DFT results

We ran r2SCAN molecular dynamics on one impact of a neutral 75 eV Ar atom on bare Ru(0001) (incident along the normal, aimed at a point 0.1 Å from the highest Ru atom, on a line that passes 0.10 Å from Ru at the top and 1.48 Å from Ru 2.0 Å below the top, slab at 0 K) (remark: one trajectory, not a mean) and found that its kinetic energy of the atoms that stay (at the run's end, after 564 fs) is 7.52 eV, its gain in potential energy (at the run's end, after 564 fs) is 17.10 eV and its energy carried off by the damping that stands for the surrounding solid (at the run's end, after 564 fs) is 32.47 eV. We ran optB88-vdW//rev-vdW-DF2 on N2H4* dissociation to NH2NH* + H* on I/Mo(110) with 6.2 I atoms/nm² (in-plane cell area 1.12 nm²) (remark: not checked against measurements) and found that its reaction energy (each species adsorbed separately) is -0.95 eV. When Ho-doped antipolar orthorhombic Pbca HfO2 with 18.8% Ho on the cation sites and 4.69% charge-compensating O vacancies on the O sites (fully relaxed, single Hf26Ho6O61 SQS) is calculated with HSE06 on r2SCAN+rVV10 geometries (remark: not checked against measurements; the polar phase is strongly distorted; a more distorted form of the stress-free antipolar phase is lower), the energy relative to the polar Pca21 phase is 4.2 meV per formula unit. We ran ωB97M-V/SMD//B3LYP-D4 on the reaction of HF with SiF-O in water that breaks its Si-O bond at a corner of the prism Si6O9, on the edge between the two triangles, with H at the other corners (cluster model of SiO2) (3 additional explicit H₂O, etchant at 1 mol L⁻¹, associative reaction path) (remark: this method missed its lab check; in ωB97M-V/SMD it lies below a neighboring minimum, so is no barrier from that side) and found that its Gibbs energy of the third transition state relative to the separated reactants (H transfer, 25 °C) is 42.9 kJ/mol. When a Zr-for-Si substitution adjacent to a Zr-for-Si substitution (Zr(Si)–Zr(Si)) in alpha-quartz O2Si [P3_221] (lowest-energy configuration for each charge state) is calculated with DD-r2SCAN (remark: the pair may not be bound; not checked against measurements), the relaxation volume (charge 0) is 41.5 Å³, the slope of the formation energy with tensile biaxial strain in the (001) plane (charge 0) is -184 meV/%, the slope of the formation energy with tensile strain under uniaxial stress along [100] (charge 0, minimum over orientations) is -121 meV/% and the slope of the formation energy with tensile strain under uniaxial stress along [100] (charge 0, maximum over orientations) is -44 meV/%. We ran r2SCAN + a Boltzmann size-effect model on Cu2LaSi2 [I4/mmm] (J ⟂ [010] within the (101) surface plane, single crystal, Fuchs-Sondheimer-type diffuse surfaces with p = 0) (remark: not checked against measurements; its bulk resistivity comes from a calculation that missed its lab check) and found that its thin-film resistivity at 295 K (5 nm thick) is 24.3 μΩ cm, its thin-film resistivity at 295 K (10 nm thick) is 18.7 μΩ cm and its thin-film resistivity at 295 K (20 nm thick) is 15.5 μΩ cm. We ran r2SCAN on HSE06 geometries on a W-for-Hf substitution adjacent to an Al-for-Zr substitution (W(Hf)–Al(Zr)) in ordered Hf0.5Zr0.5O2 [Pc] (polar orthorhombic phase, Hf and Zr in alternate (001) planes, charge 0, spin 1/2, about C1 symmetry, nucleus: Zr with 7 O at 2.03 to 2.31 Å, 3.45 Å from the atom with the most spin) (remark: hardly checked against measurements for such a metal; the isotropic part lacks core polarization; in a test radical the isotropic part was over 25% off the all-electron value) and found that its axial ⁹¹Zr hyperfine coupling b (A∥ = a + 2b) is -0.50 MHz. We ran DD-PBE0 on HSE06 geometries on a Mo-for-Si substitution (Mo(Si)) in 4H-CSi (4H polytype, charge 0, spin 1, on the quasi-cubic site of Si, about C3v symmetry, nucleus: Si with 4 C at 1.86 to 1.89 Å, 3.12 Å from the atom with the most spin, mean of 9 alike) (remark: the isotropic part lacks core polarization) and found that its isotropic ²⁹Si hyperfine coupling a is -24.5 MHz and its axial ²⁹Si hyperfine coupling b (A∥ = a + 2b) is -1.51 MHz. When an isolated W atom adsorbed on Ir(111) covered by two pseudomorphic Cu overlayers is calculated with r2SCAN+rVV10 (remark: this method missed its lab check on metal adatoms; functionals disagree on its spin; the added element's arrangement is assumed; one such structure, met by chance), the adsorption energy from the free atom, once it has entered or rearranged the surface is -5.227 eV. When interstitial F at the Σ7 (321)[-111] symmetric tilt grain boundary in CsCl-type NiAl (1.09 at/nm² of solute) is calculated with r2SCAN + Landauer transport (remark: this method missed its lab check on pure metals' clean boundaries; may not be converged), the specific resistance added to the clean boundary's is 0.117 fΩ m². We ran harmonic transition-state theory on optB88-vdW//rev-vdW-DF2 on the bond-breaking step that turns adsorbed SiClCH2CHCH2 into adsorbed SiCH2CHCH2 plus chlorine adatom on Co/Si-terminated CoSi2(110) (remark: the same calculation in rev-vdW-DF2 missed its lab check on barriers; the surface itself rearranges) and found that its log10 of the forward rate constant in s⁻¹ (200 °C) is 4.2, its log10 of the forward rate constant in s⁻¹ (300 °C) is 5.9 and its log10 of the forward rate constant in s⁻¹ (400 °C) is 7.1. When an In atom (bonded to 6 O; 3.68 Å from the defect) at an O vacancy (charge 0; the missing O was bonded to 4 In; nearest metals In at 2.0 Å, In at 2.0 Å, In at 2.5 Å, In at 2.6 Å and In at 3.3 Å) in amorphous In-Zn oxide (In:Zn = 2:1) is calculated with r²SCAN (remark: such values missed their lab check, which had only other elements; a learned potential made the glass; it may ionize in a larger cell; includes a lasting rearrangement of the glass), the quadrupole coupling C_Q of ¹¹⁵In is -195 MHz and the field-gradient asymmetry η is 0.35.